DFT results

Crystal & Symmetry & System & Functional & Result \\
\hline
NiAlGe & F$\bar{4}$3m, No. 216 & substitutional Co impurity at the Ni site, site fraction 1/8 & MS-B86bl & density of electronic states g(E) within roughly 0.4 eV on either side of the Fermi level 0.371 states/eV per atom \\
MoCu3Te4 & P-43m & - & r²SCAN+SOC & density of electronic states g(E) within roughly 0.4 eV on either side of the Fermi level 0.709 states/eV per atom \\
IrIn$_{6}$ & P4/mmm, No. 123 & substitutional Cd impurity at the In site (site 1 of 3), site fraction 1/24 & r2SCAN meta-GGA & density of electronic states g(E) within roughly 0.4 eV on either side of the Fermi level 0.411 states/eV per atom \\
Sc$_{3}$CoAg$_{2}$ & Cmmm, No. 65 & neutral Ag vacancy (next to 6 Ag and 8 Sc), supercell of 36 atoms & r²SCAN+rVV10 & density of electronic states g(E) within roughly 0.4 eV on either side of the Fermi level 0.737 states/eV per atom \\
TiIrCuAl & F$\bar{4}$3m, No. 216 & neutral Ti-on-Al antisite, supercell of 32 atoms & r2SCAN meta-GGA & density of electronic states g(E) within roughly 0.4 eV on either side of the Fermi level 0.599 states/eV per atom \\
Ti$_{3}$Ga$_{2}$O & P4$_{1}$32, No. 213 & - & r2SCAN meta-GGA & density of electronic states g(E) within roughly 0.4 eV on either side of the Fermi level 0.418 states/eV per atom \\
YNi$_{11}$Si & C2/m, No. 12 & neutral Ni vacancy (next to 8 Ni and 2 Si), supercell of 26 atoms & SOGGA & density of electronic states g(E) within roughly 0.4 eV on either side of the Fermi level 1.569 states/eV per atom; electron spin polarization in an energy window around E$_{F}$ -16.03 %; net μ$_{spin}$ per cell 3.007 μ_B; largest atomic spin magnetic moment 0.226 μ_B \\
TaNi$_{2}$Si$_{2}$ & Fmmm, No. 69 & - & HSE06 hybrid DFT & density of electronic states g(E) within roughly 0.4 eV on either side of the Fermi level 0.288 states/eV per atom \\
BaMg$_{8}$Al$_{4}$ & I4/mmm, No. 139 & - & DFT (PBEsol) & density of electronic states g(E) within roughly 0.4 eV on either side of the Fermi level 0.401 states/eV per atom \\
BaInGe & P3m1, No. 156 & neutral In vacancy, supercell of 27 atoms & r2SCAN meta-GGA & density of electronic states g(E) within roughly 0.4 eV on either side of the Fermi level 0.370 states/eV per atom \\
Y$_{5}$AgSe$_{4}$ & C2/m, No. 12 & - & DFT (PBEsol) & density of electronic states g(E) within roughly 0.4 eV on either side of the Fermi level 0.491 states/eV per atom \\
Rh$_{3}$CuAl$_{2}$ & P4/mmm, No. 123 & substitutional Sn impurity at the Al site, site fraction 1/8 & HSE06 hybrid DFT & density of electronic states g(E) within roughly 0.4 eV on either side of the Fermi level 0.308 states/eV per atom \\